Calculated properties

reaction HCOOH* → HCO* + OH* on Ir(211) precovered with 1.6 hfac per nm², 1.82 nm² cell, hfac: hexafluoroacetylacetonate / harmonic transition-state theory on optB88-vdW//rev-vdW-DF2 (remark: the same calculation in rev-vdW-DF2 missed its lab check on clean surfaces' barriers; the barrier may be too high, as the path starts above the reactants' lowest state) / log10 of the forward rate constant in s⁻¹ (200 °C): 1.9 / log10 of the forward rate constant in s⁻¹ (300 °C): 3.6 / log10 of the forward rate constant in s⁻¹ (400 °C): 4.8 / log10 of the backward rate constant in s⁻¹ (300 °C, per site at unit coverages): -1.4
reaction MoCp2Cl2* + H* → MoCp2Cl* + HCl* on Mo(110) precovered with 11.4 H per nm², 1.75 nm² cell / harmonic transition-state theory on r2SCAN+rVV10//rev-vdW-DF2 (remark: the same calculation in rev-vdW-DF2 missed its lab check on clean surfaces' barriers; an adsorbed state may be short-lived; a lower path, on which other bonds change too, may exist; only an estimate, as no saddle converged; may be too fast, as any rise to the separated fragments isn't counted) / log10 of the forward rate constant in s⁻¹ (200 °C, per site at unit coverages): -21.4 / log10 of the forward rate constant in s⁻¹ (300 °C, per site at unit coverages): -15.4 / log10 of the forward rate constant in s⁻¹ (400 °C, per site at unit coverages): -11.1
reaction SiH3Cl* → SiH3* + Cl* on Si-terminated CoSi2(111) precovered with 4.0 (Cp) per nm², 1.49 nm² cell / harmonic transition-state theory on r2SCAN+rVV10//rev-vdW-DF2 (remark: the same calculation in rev-vdW-DF2 missed its lab check on clean surfaces' barriers; the layer has a lower arrangement that the search missed; a structure isn't fully relaxed; a lower path, on which other bonds change too, may exist; the barrier may be too low, as DFT didn't follow the whole path) / log10 of the forward rate constant in s⁻¹ (200 °C): -2.5 / log10 of the forward rate constant in s⁻¹ (300 °C): 0.3 / log10 of the forward rate constant in s⁻¹ (400 °C): 2.3 / log10 of the reaction probability per collision from the gas (300 °C, if the layer doesn't block it): -11.8
reaction Ru(tmm)(CO)3* → Ru(tmm)(CO)2* + CO* on Ru(10-15) precovered with 8.9 CO per nm², 1.69 nm² cell, tmm: trimethylenemethane / harmonic transition-state theory on optB88-vdW//rev-vdW-DF2 (remark: the same calculation in rev-vdW-DF2 missed its lab check on clean surfaces' barriers; an adsorbed state may be short-lived; may be too fast, as any rise to the separated fragments isn't counted) / log10 of the forward rate constant in s⁻¹ (200 °C): 11.7 / log10 of the forward rate constant in s⁻¹ (300 °C): 11.8 / log10 of the forward rate constant in s⁻¹ (400 °C): 11.9
reaction Ni(CH3CH(CH2)CH3)Cl* → NiCl* + CH3CH(CH2)CH3* on Al-terminated NiAl(100) / harmonic transition-state theory on optB88-vdW//rev-vdW-DF2 (remark: the same calculation in rev-vdW-DF2 missed its lab check on barriers; the saddle has no imaginary mode on a rigid slab) / log10 of the forward rate constant in s⁻¹ (200 °C): 8.1 / log10 of the forward rate constant in s⁻¹ (300 °C): 9.0 / log10 of the forward rate constant in s⁻¹ (400 °C): 9.6 / log10 of the backward rate constant in s⁻¹ (300 °C, per site at unit coverages): 6.3
reaction of adsorbed cyclo[CH2CHCHCH2CHCHCHCH] with adsorbed O to adsorbed cyclo[CH2CHCHCHCHCHCHCH] and OH on Rh(100) / harmonic transition-state theory on RPBE//rev-vdW-DF2 / log10 of the forward rate constant in s⁻¹ (200 °C, per site at unit coverages): 1.5 / log10 of the forward rate constant in s⁻¹ (300 °C, per site at unit coverages): 3.4 / log10 of the forward rate constant in s⁻¹ (400 °C, per site at unit coverages): 4.8 / log10 of the backward rate constant in s⁻¹ (300 °C, per site at unit coverages): -1.6
RuAl(110), Al/Ru-terminated: cyclo[C(CC)CHCHCHCH]* → cyclo[C(CC)CCHCHCH]* + H* / harmonic transition-state theory on RPBE//rev-vdW-DF2 / log10 of the forward rate constant in s⁻¹ (200 °C): 8.5 / log10 of the forward rate constant in s⁻¹ (300 °C): 9.3 / log10 of the forward rate constant in s⁻¹ (400 °C): 9.9 / log10 of the backward rate constant in s⁻¹ (300 °C, per site at unit coverages): 8.4